Computed values

(0 0 1) tetragonal Ni$_{8}$Sb surface (I4/mmm), 5.4 Å thick; HSE06; computed E$_{g}$ 0.00 eV
Mg$_{2}$HfZn$_{3}$, slab cut parallel to the (101) plane, approx. thickness: 12 Å, orientation: {310} (parent cubic basis), substitution: Li for outermost Mg; HSE06; computed E$_{g}$ 0.00 eV
tetragonal LaSn$_{2}$O$_{6}$ (I$\bar{4}$2m); PBEsol; computed E$_{g}$ 0.00 eV
Ba3MoO6 (C2/m), (010) surface, 9.1 Å film; HISS (remark: doubtful: the cells may differ in a second way, such as a distortion that only some of them made, so their differences needn't come from the stated change); computed E$_{g}$ 3.55 eV
(0 1 0) orthorhombic AuAg$_{4}$In surface (Cmmm), 12.5 Å thick; HSE12; computed E$_{g}$ 0.00 eV
(1 0 0) tetragonal Cs$_{2}$GeF$_{2}$Cl$_{4}$ surface (I4/mmm), 14.0 Å thick; HSEsol+SOC; computed E$_{g}$ 4.66 eV
CaMg3 (P63/mmc); LDA; computed E$_{g}$ 0.00 eV
LuInI6 (C2); HSE06+D3; computed E$_{g}$ 2.61 eV
(0 1 0) monoclinic ScGaN$_{2}$ surface (Cm), 6.7 Å thick; HISS; computed E$_{g}$ 3.25 eV
tetragonal Sc$_{2}$Rh$_{4}$Zn$_{2}$B (I4/mmm); BEEF-vdW; computed E$_{g}$ 0.00 eV
monoclinic HfSn$_{2}$S$_{4}$Se$_{2}$ (C2/m), ultrathin sheet, 2 monolayers; BEEF-vdW; computed E$_{g}$ 0.50 eV
monoclinic Tl$_{2}$HfBr$_{2}$I$_{4}$ (C2/m); GW (G0W0 from PBEsol); computed E$_{g}$ 3.52 eV